{"formula": "V₃P", "sg": "No. 86", "xc": "r²SCAN", "shear modulus [GPa]": 99, "Young's modulus [GPa]": 257}
{"formula": "ZnPt₃La₄", "sg": "No. 25", "xc": "r²SCAN", "shear modulus [GPa]": 16, "Young's modulus [GPa]": 45}